Calculated properties

r²SCAN+rVV10 run on GdIn13Se21 (P3) finished: volume = 26 Å³/atom
r2SCAN run on WOs3Ir3 (P6_3/m), (21-30) surface finished: specific surface energy = 3.4 J/m²
r²SCAN+rVV10 run on LiHf4Cu2Si4P2Se2Cl (I4/mmm) finished: volume = 17 Å³/atom
r2SCAN run on Re2Al2GeSi (Amm2) finished: ΔEf = -0.3 eV atom⁻¹